Simulation summary

When a (1 0 0)-oriented surface of BaPd2P4 (I4/mmm) (13.6 Å film) is calculated with r²SCAN, the vacuum work function is 4.2 eV.
When a (1 0 0)-oriented surface of Ti2NbPd8 (C2/m) (13.2 Å film) is calculated with r²SCAN, the vacuum work function is 3.7 eV.
When the (001) surface of PtPd8 (I4/mmm) (7.8 Å film) is calculated with r²SCAN, the vacuum work function is 5.1 eV.
We ran PBEsol on a (0 1 0)-oriented surface of Ca2Mg3Au2Ga (Cm) (8.7 Å film) and found that its vacuum work function is 3.4 eV.
We ran PBEsol on a (101) film of Fe2Co4CGe2 (about 12 Å thick ({111} on the underlying cubic axes)) (remark: doubtful) and found that its vacuum work function is 5.0 eV.
When the (001) surface of MnFe3Ni2 (C2/m) (15.6 Å film) is calculated with r²SCAN (remark: doubtful), the vacuum work function is 4.6 eV.
We ran r2SCAN+SOC on a (1 0 1)-oriented surface of La5Ga4Al (P4/mmm) (14.6 Å film) and found that its vacuum work function is 3.2 eV.
When the (110) surface of Ca2ZnGa6 (C2/m) (15.1 Å film) is calculated with PBEsol, the vacuum work function is 3.3 eV.
We ran HSE06 on a (1 0 0)-oriented surface of La2Pd2Cu (Immm) (9.1 Å film) and found that its vacuum work function is 2.9 eV.
When a (1 0 0)-oriented surface of Ta3Ge2 (P4/mbm) (3.4 Å film) is calculated with optPBE-vdW, the vacuum work function is 4.6 eV.
When a (110) slab of ZrRhCuIn (about 9 Å thick, with Au for the outermost Cu) is calculated with HSE06, the vacuum work function is 4.1 eV.
We ran r²SCAN on a (1 1 0)-oriented surface of BaScZn2 (P4/mmm) (5.0 Å film) and found that its vacuum work function is 2.8 eV.